Calculated properties

crystal, symmetry, case, method, remark, result
Si diffusion along the coincidence interface of Cu(111) with N-terminated TiN(111), -, "matched at 4:3 surface cells, rotated by 30°, TiN strained by -2.4% and -2.4%", RPBE, the same calculation in r2SCAN missed its lab check; an idealized interface, "activation energy for diffusion along [-101] (including any defect formation energy) 0.80 eV; activation energy for diffusion along [1-21] (including any defect formation energy) 0.80 eV; activation energy difference relative to bulk diffusion, along the easiest direction -0.76 eV; minimum Q_gb plus segregation energy, relative to lattice diffusion -1.07 eV"
"SiI2N(CH3)2(ads) → SiIN(CH3)2(ads) + I(ads) on clean Si-terminated ZrSi2(021), axes c < a < b", -, -, harmonic transition-state theory on r2SCAN+rVV10//rev-vdW-DF2, the same calculation in rev-vdW-DF2 missed its lab check on barriers; no saddle was found on the path, "log₁₀(k_−1/s⁻¹), reverse step, per site with θ = 1 for each reacting adsorbate, T = 300 °C 2.3"
amorphous In-Zn-O with In:Zn = 5:1, -, "In atom (bonded to 5 O; 3.45 Å from the defect) at an O vacancy holding two H (charge 0; as two H on metals; the missing O was bonded to 3 In; nearest metals In at 1.8 Å, In at 2.2 Å, In at 2.3 Å, In at 3.1 Å and In at 3.3 Å)", r²SCAN, not checked against measurements; a learned potential made the glass; includes a lasting rearrangement of the glass; with the core hole its sign may differ, "initial-state chemical shift of the In 1s binding energy from its mean in the defect-free film -0.11 eV; initial-state contribution to the In 1s binding energy shift, referenced to the same atom with no defect present 0.11 eV"
amorphous In-Ga-Zn oxide (In:Ga:Zn = 3:2:1), -, "O atom (bonded to 1 In and 2 Ga; 3.03 Å from the defect) at an O vacancy holding one H (charge -1; as H on metal; the missing O was bonded to 2 In, 1 Ga and 1 Zn; nearest metals Zn at 1.8 Å, Ga at 2.0 Å, In at 2.2 Å, In at 2.6 Å and In at 3.3 Å)", r²SCAN, "not checked against measurements; a learned potential made the glass; it may ionize in a larger cell; metals trap two of the electrons, and in HSE06 such forms are almost never as stable as charge +1; includes a lasting rearrangement of the glass; without the cell's charged background, about 0.2 eV higher per unit of positive charge; with the core hole its sign may differ", "initial-state chemical shift of the O 1s binding energy from its mean in the defect-free film 0.08 eV; initial-state contribution to the O 1s binding energy shift, referenced to the same atom with no defect present 0.00 eV"
gas-phase abstraction reaction of In(CH3)3 with NH2 to give In(CH2)(CH3)2 and NH3, -, -, ωB97M-V//ωB97X-D3(BJ), -, Δ_rH(298 K) -28.3 kJ/mol; reaction Gibbs energy Δ_rG at 100 °C and 1 bar -29.9 kJ/mol; reaction Gibbs energy Δ_rG at 200 °C and 1 bar -30.8 kJ/mol; reaction Gibbs energy Δ_rG at 300 °C and 1 bar -31.7 kJ/mol; reaction Gibbs energy Δ_rG at 400 °C and 1 bar -32.8 kJ/mol
an extra Rh atom in organosilicate glass (SiCOH) with one methyl group to three Si, -, "charge +1, mean over cells", r²SCAN, the glass is a bond-switching model, Bader net charge q_B of Rh at the top of the migration barrier 0.73 e; transition-state total magnetic moment for migration 2 μ_B; nearest-neighbor distance of Rh at the transition state of migration 2.22 Å; strain energy of the amorphous host at the migration saddle point 0.49 eV
adsorbate-free Si0.5Ge0.5(100) with p(2×2) dimer buckling, -, "one impact of a neutral 50 eV Ar atom, incident at 30° from the normal, on a line that passes 1.60 Å from Ge 1.5 Å below the top and 0.75 Å from Ge 2.9 Å below the top, slab at 0 K", r2SCAN molecular dynamics, "one trajectory, not a mean", "Ar projectile depth at deepest penetration (from the topmost host atom, positive downward) 1.67 Å; closest approach d_min of the incident particle to any Ge atom 1.43 Å; closest approach d_min of the incident particle to any Si atom 2.09 Å; highest recoil energy among the slab's silicon atoms 0.77 eV; highest recoil energy among the slab's germanium atoms 21.59 eV"
α-cristobalite SiO2(101) surface with 4.9 single silanol groups per nm², -, "band of the bend of OH bonded to Si (mixed with the Si-O stretch of OH bonded to Si; motion of the slab's own bonds; the higher in wavenumber of 2 such; 2 modes per cell) at the reacting site before the step O-SiMe3* + HfCl4 → O-HfCl3* + SiMe3Cl (earlier: SiMe3(NMe2) binds at O-H and loses NMe2 as HNMe2), 1.6 nm² cell", PBEsol, such values missed their lab check in r2SCAN+rVV10, mean harmonic wavenumber weighted by IR intensity 978 cm⁻¹
bilayer of GaSe-type GaInSe2 (Se-In-Ga-Se from the bottom) on SnSe2 midway between AbC AccA and AbC BaaB stacking, -, "sites lettered from the bottom, anions in capitals, strained to a common lattice", optB86b-vdW, not checked against measurements, ΔV (top vacuum − bottom vacuum) 285.1 mV
magnesium oxide (MgO), "Fm-3m, No. 225", "nearest-neighbor Ga_Mg–Ti_Mg pair, charge 0, spin 1/2, about C2v symmetry, nucleus: Ga with 4 O at 2.08 to 2.24 Å, part of the defect, 2.62 Å from the atom with the most spin", PBEsol on HSE06 geometries, this charge is never the stable one, C_Q(⁶⁹Ga) -26.9 MHz; Voronoi spin population of the atom -0.017 electrons
amorphous Ga-Zn-O with Ga:Zn = 5:1, -, "O atom (bonded to 3 Ga at 1.81 to 2.09 Å), defect-free, quenched sample 6", r2SCAN with semicore states, such values missed their lab check; a learned potential made the glass, oxygen-17 quadrupolar coupling C_Q 4.02 MHz
"t-ZrO2 (110) slab in vacuum (P42/nmc, 6 cation layers)", -, "indexed on a 3.6 × 3.6 × 5.2 Å cell, with 2 H2O taken up on each face per 26 Å² cell", r2SCAN on r2SCAN+rVV10 geometries, the same calculation in r2SCAN+rVV10 missed its lab check; the bare film is only metastable, ΔE per adsorbed H2O with respect to the clean film (negative when adsorption is favored) -1.758 eV
indium phosphide (InP), "F-43m, No. 216", "ordered alloy formed by replacing 1 out of every 8 In atoms with Sn, neutral In7SnP8 cell of symmetry F-43m, in shear on (111) along [11-2], other stresses relaxed", PBEsol, not checked against measurements; another distortion may set in much earlier; earlier instabilities weren't tested, theoretical shear strength at the first true-stress peak 2.71 GPa; engineering shear strain γ at the ideal shear strength 31.5 %; relative change in ideal shear strength τ_max vs. the pure host -31.9 %
TiN, Fm-3m, "free-standing 1.06 nm thick (100) film, 5 atomic layers, with 5.6 H atoms/nm² adsorbed in an ordered layer on the top face", PBEsol on rescaled r2SCAN geometries, this method missed its lab check on elements' work functions, average work function of the top and bottom surfaces 4.23 eV
bare Ir(111) slab, -, "C atom (in C4H12N2Si; bonded to 3 H and N; one of 4 alike) of reacted SiH2(NMe2)2 (split into C4H12N2Si (on Ir) and 2 × H (on Ir)), coverage 0.98 per nm²", r2SCAN ΔSCF on r2SCAN+rVV10 geometries, "not checked against measurements; other products may be lower; the hole is probably overscreened in this small cell; a charge-transfer final state, so the main line may lie higher", "core-level C 1s binding-energy shift (relative to C bonded to 3 H and N in gaseous SiH2(NMe2)2, after adding the adsorbate-free surface's work function) 0.01 eV; final-state (screening) part of the C 1s shift (relative to C bonded to 3 H and N in gaseous SiH2(NMe2)2, after adding the adsorbate-free surface's work function) -1.61 eV"
cluster of 2 Bi atoms on freestanding single-layer MoS2 with one S vacancy per 16 top-layer S sites, -, unreacted with the surface, r2SCAN+rVV10, this method missed its lab check; the flat form isn't level, energy of the non-flat (heaped or upright) geometry referenced to the flat-lying geometry 0.04 eV